First-principles data

Formula	Space group	Method	Remark	Formation energy per atom [eV atom⁻¹]
GaAl₂Sb₃	P3m1	PET-OMAD-S (machine-learned potential)	-	-0.12
ordered Si₀.₅Ge₀.₅	Pm	PW91	doubtful: it includes the strain energy of another functional's geometry	0.02
As₂S₂Se	I4₁md	r²SCAN+D3(BJ)	-	-0.04
Au₅Ag	C2/m	r2SCAN	doubtful: it includes the strain energy of another functional's geometry	-0.03